Computed values

r²SCAN+rVV10//rev-vdW-DF2 run on SiCl3N(C(CH3)(NCH3))(CH3)_ad → SiCl2N(C(CH3)(NCH3))(CH3)_ad + Cl_ad on NiSi2(111) (Si termination) (remark: the same calculation in rev-vdW-DF2 missed its lab check; the saddle is mainly another motion than the bond's breaking) finished: energy of the transition state relative to the gas-phase reactant = -0.39 eV
RPBE//rev-vdW-DF2 run on SiH(CH3)3* dissociation to Si(CH3)3* + H* on F/Ir(111) with 11.6 F atoms/nm², supercell area of 1.03 nm² (remark: any barrier to entering the layer is left out) finished: energy of the transition state relative to the gas-phase reactant = 0.02 eV
optB88-vdW//rev-vdW-DF2 run on N2H4* dissociation to NH2NH* + H* on Br/Mo(110) with 3.6 Br atoms/nm², supercell area of 1.12 nm² (remark: the same calculation in rev-vdW-DF2 missed its lab check on clean surfaces' barriers; any barrier to entering the layer is left out) finished: energy of the transition state relative to the gas-phase reactant = -1.08 eV
rev-vdW-DF2 run on reaction Rh(cod)(Cp)* → Rh(cyclo[CCHCHCHCH])(cod)* + H* on Rh(111) precovered with 3.8 NH per nm², 1.57 nm² cell, cod: 1,5-cyclooctadiene (remark: this method missed its lab check on clean surfaces' barriers; any barrier to entering the layer is left out) finished: energy of the transition state relative to the gas-phase reactant = -0.74 eV
RPBE//rev-vdW-DF2 run on Al–I scission reaction Al(C5H7O2)I2* → Al(C5H7O2)I* + I* (C5H7O2 = acac) on Al/Ni-terminated NiAl(110), acac: acetylacetonate finished: energy of the transition state relative to the gas-phase reactant = 1.58 eV
rev-vdW-DF2 run on ligand loss from Al(CH3CH(CH2)CH3)2I* to give Al(CH3CH(CH2)CH3)I* and CH3CH(CH2)CH3* on aluminum/scandium-terminated Al3Sc(111) (remark: this method missed its lab check) finished: energy of the transition state relative to the gas-phase reactant = -1.36 eV
RPBE//rev-vdW-DF2 run on reaction Ru(dmbd)(CO)3* → Ru(dmbd)(CO)2* + CO* on Ru(0001) precovered with 1.3 dmbd per nm², 1.59 nm² cell, dmbd: 2,3-dimethylbutadiene (remark: the top lies below the separated reactants or products) finished: energy of the transition state relative to the gas-phase reactant = -0.57 eV, energy of the transition state less that on the clean surface, both relative to the gas = 0.38 eV
RPBE//rev-vdW-DF2 run on SiH4* decomposition to SiH3* + H* on the Si termination of C49-TiSi2(021) in the a < c < b cell setting finished: energy of the transition state relative to the gas-phase reactant = 0.45 eV